- a 3-atom Mo cluster on bare CoSi2(111), ending in a Si-Co-Si trilayer, lowest form found, unreacted with the surface: r2SCAN+rVV10 (remark: this method missed its lab check; a much lower form may have been missed; rests on an intact structure that is metastable against reacting with the surface) binding energy per atom against isolated adatoms (positive if bound) -1.31 eV, energy to detach one atom as an isolated adatom -1.74 eV, energy per atom relative to the bulk metal 1.29 eV, binding energy per atom against free atoms (positive if bound) 4.69 eV
- the gas-phase ion-pair formation e⁻ + BF(OH)2 → BF(OH)⁺ + OH⁻ + e⁻: r2SCAN-D4//ωB97X-D3(BJ) (remark: not checked against measurements) thermochemical threshold energy at 0 K 12.24 eV
- the gas-phase oxidative addition Ru(CH2CHCHCH2)(CO)2 + NH3 → RuH(CH2CHCHCH2)(NH2)(CO)2: ωB97X-D3(BJ) (remark: a species has a lower, rearranged form) N-H distance (broken bond, in the product) 2.51 Å, N-H Mayer bond order (broken bond, in the product) 0.00, Ru-N distance (new bond in the product) 2.14 Å, Ru-N Mayer bond order (new bond in the product) 0.73, Ru-H distance (new bond in the product) 1.58 Å, Ru-H Mayer bond order (new bond in the product) 0.87
- InGaZnO₄ (indium gallium zinc oxide) (space group P2/m, no. 10), substitutional sulfur on the oxygen site (S_O), ordered cations, at the O site with nearest neighbours 3 In + 1 Zn (d_avg = 2.12 Å), spin moment 0 μB in the +4 charge state and 1 μB in the +3 charge state: DD-r2SCAN + one-dimensional multiphonon theory with HSE06 coupling (remark: it has rearranged away from the named sites; one charge is never the lowest (negative U); an unsure charge correction; from an extrapolated curve; other routes probably dominate; such values missed their lab check badly, and real capture can be far faster) direct multiphonon capture cross-section at 300 K (electron capture at charge +4) 5.2e-15 cm²
- pristine (110) facet of Ta, ordered monolayer of the carboxylic acid C9H18O2 (R-COOH → RCOO* + ½ H2, R = octyl): optB88-vdW on rev-vdW-DF2 geometries (remark: this kind of calculation missed its lab check; at one density or more, a carboxylate has bent over, and binds through its carbon too) packing density with the lowest energy per molecule (out of 3.72, 4.35 and 5.21) 3.72 molecules/nm²
- loss of one H atom from adsorbed AlHBr₂ to the Al/Sc-terminated Al₃Sc(111) surface, leaving AlBr₂* and H*: r2SCAN+rVV10//rev-vdW-DF2 (remark: this method puts whole depositions too far uphill) reaction energy (each species adsorbed separately) -0.36 eV
- Σ99 (771)[1-10] symmetric tilt grain boundary in fcc Au: DFT (r2SCAN) (remark: this method missed its lab check; a lower structure may exist; may depend on the cell's size) grain boundary energy 0.268 J/m², excess volume per area 0.25 Å
- amorphous Al2O3 on amorphous SiO2, added F atom (bonded to 1 Si at 1.63 Å and 1 Al at 2.02 Å with an angle of 121°; 0.3 Å into the amorphous Al2O3 from the interface) at an O vacancy with added F (charge +1; 0.3 Å into the amorphous Al2O3 from the interface) in a stack: r2SCAN ΔSCF on HSE06 geometries (remark: atoms' shifts narrowly missed their lab check; one small model of the interface; includes a wider rearrangement of the stack) core-level F 1s binding energy (from the valence band maximum of amorphous Al2O3, calibrated to one measured line) 686.53 eV
- β-Si3N4(0001) with 6.0 F and 6.0 NH per nm²: HSE06 ΔSCF on r2SCAN+rVV10 geometries (remark: its lab check passed, but had no case like this) core-level Si 2p3/2 binding energy (interior line, about 4 Å deep, from the vacuum level, calibrated to one measured line) 106.86 eV, core-level N 1s binding energy (interior line, about 4 Å deep, from the vacuum level, calibrated to one measured line) 402.80 eV
- reaction [WO₂Cl(OH)₂(H₂O)]⁻(aq) ⇌ [WO₂Cl(OH)₃]²⁻(aq) + H⁺(aq): r2SCAN-D4/SMD//B3LYP-D4 with no outer waters and a literature proton hydration energy (remark: the same calculation in ωB97M-V/SMD missed its lab check; the method's mean absolute error on like measurements is 4.0 log units) pKa at 25 °C 10.9
- 2H-aluminium nitride, carbon–titanium complex (C_N–Ti_Al), most stable configuration of each charge state: DD-r2SCAN (remark: not checked against measurements) relaxation volume (charge +1, Fermi level at the valence band top) 5.9 Å³, relaxation volume (charge +1, Fermi level at the conduction band bottom) 12.9 Å³, slope of the formation energy with tensile biaxial strain in the (001) plane (charge +1, Fermi level at the valence band top) -120 meV/%, slope of the formation energy with tensile strain under uniaxial stress along [100] (charge +1, Fermi level at the valence band top) -43 meV/%
- SiO₂ film on a relaxed Si₀.₂₅Ge₀.₇₅(001) substrate, model's 2 Ge atoms bonded to two Si, one Ge and one H in the Si0.25Ge0.75 in a stack: PBEsol on HSE06 geometries (remark: atoms' shifts narrowly missed their lab check; one small model of the interface; the alloy is an ordered stand-in) mean initial-state Ge 2p binding-energy shift (relative to the mean line inside the Si0.25Ge0.75) -0.19 eV, lowest initial-state Ge 2p binding-energy shift (relative to the mean line inside the Si0.25Ge0.75) -0.31 eV, highest initial-state Ge 2p binding-energy shift (relative to the mean line inside the Si0.25Ge0.75) -0.07 eV
- the reaction N(CH3)2* → CH3NCH2* + H* on Al-terminated Al3Ti(110): harmonic transition-state theory on r2SCAN+rVV10//rev-vdW-DF2 (remark: the same calculation in rev-vdW-DF2 missed its lab check on barriers) log10 of the forward rate constant in s⁻¹ (200 °C) 0.4, log10 of the forward rate constant in s⁻¹ (300 °C) 2.6, log10 of the forward rate constant in s⁻¹ (400 °C) 4.1, log10 of the backward rate constant in s⁻¹ (300 °C, per site at unit coverages) 10.0
- Ru(0001) with 1.0 F per nm² on its terrace, etch step *RuO + *F → RuOF(g) (the Ru is an adatom, and takes F from the terrace), 1.01 nm² cell: r2SCAN+rVV10 (remark: the saddle may be that of another motion) Ru-F distance at the transition state (a bond that the reaction forms) 3.47 Å, Ru-F distance at the transition state (a bond that the reaction breaks, shortest of 3) 2.86 Å, Ru-F distance at the transition state (a bond that the reaction breaks, longest of 3) 5.18 Å, lower bound on the transition state's imaginary frequency 98 cm-1
- monoclinic HfO2 (space group P21/c), N on O's site, threefold O site, charge -1, no free-carrier scattering, 1e20 defects/cm³, averaged over directions: PBEsol (partly with r2SCAN force constants) + T-matrix and Boltzmann transport (remark: the same calculation in r2SCAN missed its lab check on dopants that give free carriers; the host's anharmonic force constants fit less well than usual) lattice thermal conductivity at 300 K (with only the defect's mass change) 13.1 W/(m K)
- OH⁻-induced Si–O bond scission in Si(CH₃)₂F–OSiH₃ (low-k OSG cluster model) in aqueous solution, associative attack at 1 molar etchant, with 3 more water molecules included explicitly: ωB97M-V/SMD//B3LYP-D4 (remark: this method missed its lab check) Gibbs energy barrier at 25 °C (largest rise from the reactants or any minimum reached first) 49.1 kJ/mol, log10 of the Eyring rate per bond in s⁻¹ (25 °C, 1 mol/L of etchant) 4.2, log10 of the second-order Eyring rate constant per bond in L mol⁻¹ s⁻¹ (25 °C, dilute limit) 4.2